Calculated properties

Compound, Space group, System, Functional, Remark, Result
titanium diboride, P6/mmm, diffusion of interstitial Mg, r²SCAN, -, "Q_B(Mg, TS) from Bader charge analysis 1.48 e; local magnetic moment on Mg in the transition state 0 Bohr magnetons; V_rel (saddle point) 18.5 Å³; minimum Mg-Ti distance at the transition state 2.03 angstrom; minimum Mg-B distance at the transition state 2.05 angstrom"
"NH2/NH-terminated β-Si3N4(0001) (6.0 and 6.0 nm⁻², respectively)", -, "etch step (*N)2(*NH)Si(NH2) + HF(g) + HF(g) → (*N)(*NH)SiF(NH2) + *NH + HF(g) (HF breaking the Si-N back bond (to *N), with a second HF as the proton's relay), surface unit cell of 1.50 nm²", transition-state theory on ωB97M-V//r2SCAN+rVV10, r2SCAN+rVV10 missed its lab check on barriers; a higher saddle may lie on the way; the products lie above the transition state; the saddle covers only a later part of the step; this method's largest rise lies between other states, "lg(k/s⁻¹) at 25 °C, reactant already adsorbed -17.8; lg(k/s⁻¹) at 250 °C, reactant already adsorbed -4.8; lg(k/s⁻¹) at 600 °C, reactant already adsorbed 2.2"
a 6-layer stack of BN in Ab Ca Ab Bc Ca Ab stacking, -, "sites lettered from the bottom, anions in capitals", r2SCAN+rVV10, not checked against measurements, binding energy per interface between layers 21.70 meV/Å²
A-lanthanum oxide, -, "substitutional F impurity at the O site (FO), O site, CN = 6 (La), d_avg = 2.73 Å, M = 0 μB (q = +1), 1 μB (q = 0)", DD-r2SCAN, the host also self-traps holes; such values missed their lab check, vertical emission energy for radiative capture of a hole by the defect in charge state 0 4.45 eV